Within HSE06, a film, in (0001) orientation, of Hf$_{2}$Se (thickness ≈ 12 Å, Ti substituted for the outermost Hf) is found to have a theoretical E$_{gap}$ of 0.00 eV.

LaIrAl$_{2}$(11-20) surface (R3m) (thickness t = 6.5 Å) was studied in vdW-DF (remark: doubtful: it includes the strain energy of another functional's geometry), where its γ$_{surf}$ equals 1.26 J m-2.

$\mathrm{Pt_{Pd}}$ in ScPd$_{2}$Zn$_{3}$ (P6/mmm) (16.7% Pt substitution) was studied in HSEsol, where its D(E) averaged from about 0.4 eV below to about 0.4 eV above E$_{F}$ equals 0.449 states/eV per atom.

Neutral $\mathrm{V_{Ga}}$ in Ru$_{4}$Zn$_{2}$GaGe (P4/mmm) (32-atom host supercell, chemical potentials taken from the elemental phases) was studied in MS1 (remark: doubtful: it includes the strain energy of another functional's geometry), where its formation energy E$_{f}$ equals 4.25 eV.

Neutral $\mathrm{P_{Zr}}$ (site 3 of 3) in Zr$_{5}$P$_{2}$Se$_{4}$ (C2/m) (periodic cell with 33 atoms) was studied in r²SCAN, where its D(E) averaged from about 0.4 eV below to about 0.4 eV above E$_{F}$ equals 0.328 states/eV per atom.

MgY2Ni9 (C2/m) was studied in PBEsol, where its D(E) averaged from about 0.4 eV below to about 0.4 eV above E$_{F}$ equals 0.980 states/eV per atom, its spin polarization near the Fermi level equals -19.65 % and its highest spin magnetic moment among all atomic sites equals 0.320 Bohr magnetons.

$\mathrm{As_{Se}}$ (next to 2 Ag, 3 Ca and 1 Y) in Ca$_{2}$YAgSe$_{4}$ (P2/m) (1 out of 16) was studied in HSE06, where its theoretical occupied-unoccupied gap equals 0.000 eV.

Within r²SCAN, $\mathrm{Ir_{Sn}}$ in NiAs-type AuSn (1 out of 16) is found to have a lattice parameter a of 4.297 Å, a length of lattice vector c of 5.652 Å, an average nearest-neighbor distance at the 6-coordinate dopant site of 2.747 Å and a per-atom volume change ΔV/V$_{0}$ of -1.759 %.

Within HSE06, neutral $\mathrm{v_{Mo}}$ (next to 6 Mo and 2 V) in VMo$_{8}$ (I4/mmm) (Mo-rich environment, 27 atoms per supercell) (remark: doubtful: it includes the strain energy of another functional's geometry) is found to have a formation energy E$_{f}$ of 4.28 eV.

Within r²SCAN, neutral $\mathrm{Ca_{Y}}$ in Ba$_{2}$CaYTe$_{4}$ (P2/m) (periodic cell with 32 atoms) is found to have a D(E) averaged from about 0.4 eV below to about 0.4 eV above E$_{F}$ of 0.275 states/eV per atom.

Within PBEsol, V2RhPt5 (Pbam) is found to have a D(E) averaged from about 0.4 eV below to about 0.4 eV above E$_{F}$ of 1.044 states/eV per atom, a spin polarization near the Fermi level of 55.11 % and a highest spin magnetic moment among all atomic sites of 1.179 Bohr magnetons.

A two-dimensional (2D) nanosheet of CdSnSCl₂ (Cmcm) (number of layers: 1) was studied in rVV10, where its VBM depth below vacuum equals 6.27 eV.

Neutral $\mathrm{Si_{Ni}}$ (10-fold site) in CeNi$_{9}$Si$_{2}$ (I4$_{1}$/amd) (periodic cell with 24 atoms) was studied in PBEsol (remark: doubtful: the average over energy may be far from the value at the Fermi level itself, and can even change the other way), where its D(E) averaged from about 0.4 eV below to about 0.4 eV above E$_{F}$ equals 1.129 states/eV per atom.

A (100) film of BaZn2Sb2 (about 13 Å thick (on the ordered crystal's own axes), with Cd for the outermost Zn) was studied in optB88-vdW, where its work function Φ equals 3.93 eV.

SrMnZrN$_{3}$(001) surface (P2$_{1}$/m) (thickness t = 14.6 Å) was studied in HISS, where its highest spin magnetic moment among all atomic sites equals 2.567 Bohr magnetons.

Ga2GeO5 (Pnnm) was studied in HSE06, where its theoretical largest gap near E$_{F}$ equals 4.500 eV and its theoretical occupied-unoccupied gap equals 4.500 eV.

Within HISS, Pb$_{5}$Se$_{2}$Te$_{3}$(100) surface (Immm) (thickness t = 8.9 Å) (remark: doubtful: the cells may differ in a second way, such as a distortion that only some of them made, so their differences needn't come from the stated change) is found to have a theoretical E$_{gap}$ of 1.49 eV.

Within mBJ, neutral $\mathrm{Se_{B}}$ in BPSe$_{4}$ (I-4) (periodic cell with 30 atoms) is found to have a theoretical occupied-unoccupied gap of 0.388 eV.

Within PBEsol, ScIn$_{2}$N$_{3}$ (P-3m1) is found to have a ΔE$_{f}$ of -0.56 eV/atom.

SrV$_{2}$O$_{6}$(010) surface (C2/m) (thickness t = 7.3 Å) was studied in HISS+SOC (remark: doubtful: it includes the strain energy of another functional's geometry), where its γ$_{surf}$ equals 0.56 J m-2.

Within rev-vdW-DF2, In$_{3}$B$_{2}$PAs$_{4}$(010) surface (Imm2) (thickness t = 7.6 Å) (remark: doubtful: it includes the strain energy of another functional's geometry) is found to have a γ$_{surf}$ of 0.54 J m-2.

Within MACE-MPA-0 (machine-learned potential), CoPtNiAl (R3m) is found to have a Voigt–Reuss–Hill shear modulus of 75.30 GPa, an aggregate Young's modulus Y (VRH) of 199.2 GPa, a single-crystal elastic constant C11 of 292.8 GPa, a single-crystal elastic constant C12 of 135.5 GPa, a single-crystal elastic constant C13 of 125.4 GPa and a single-crystal elastic constant C33 of 330.9 GPa.

Within HSE06, MgPb$_{3}$S$_{2}$Se$_{2}$(11-20) surface (R3m) (thickness t = 4.1 Å) is found to have a VBM depth below vacuum of 5.58 eV.

Within optPBE-vdW, VAu$_{5}$ (P2/m) is found to have a theoretical E$_{gap}$ of 0.00 eV.

La$_{3}$Fe$_{2}$B$_{2}$N$_{3}$(100) surface (I4/mmm) (thickness t = 3.6 Å) was studied in LDA, where its work function Φ equals 2.62 eV.

Within PBEsol, neutral $\mathrm{Rb_{i}}$ in CsRbLi$_{4}$Sb$_{2}$ (Pmm2) (periodic cell with 32 atoms) (remark: doubtful) is found to have a total spin magnetic moment of the cell of 0.248 Bohr magnetons and a highest spin magnetic moment among all atomic sites of 0.007 Bohr magnetons.

Within HSE06, BaSrSeTe(11-20) surface (R3m) (thickness t = 11.6 Å) is found to have a theoretical E$_{gap}$ of 2.28 eV.

The (110) surface of TaNbMo2 (P4/mmm) (6.8 Å film) was studied in HSE06, where its work function Φ equals 4.73 eV.

$\mathrm{Bi_{Te}}$ (site 2 of 3) in K$_{2}$Sb$_{2}$SeTe$_{3}$ (P1) (1 out of 12) was studied in r2SCAN+D3(BJ)-ATM, where its total spin magnetic moment of the cell equals 1 Bohr magnetons and its highest spin magnetic moment among all atomic sites equals 0.414 Bohr magnetons.

$\mathrm{Zn_{Ni}}$ in TiNiAl$_{5}$ (P4/mmm) (1 out of 4) was studied in PBEsol, where its D(E) averaged from about 0.4 eV below to about 0.4 eV above E$_{F}$ equals 0.514 states/eV per atom.

Neutral $\mathrm{Ni_{Ge}}$ in PtNiGe (P4/nmm) (periodic cell with 24 atoms) was studied in v2-sregTM, where its D(E) averaged from about 0.4 eV below to about 0.4 eV above E$_{F}$ equals 0.444 states/eV per atom, its spin polarization near the Fermi level equals -30.38 %, its total spin magnetic moment of the cell equals 1.907 Bohr magnetons and its highest spin magnetic moment among all atomic sites equals 0.896 Bohr magnetons.

Within r2SCAN+rVV10, the (100) surface of SrMg2Sn2 (P4/nmm) (4.7 Å film) (remark: doubtful) is found to have a D(E) averaged from about 0.2 eV below to about 0.2 eV above E$_{F}$ of 0.332 states/eV per atom.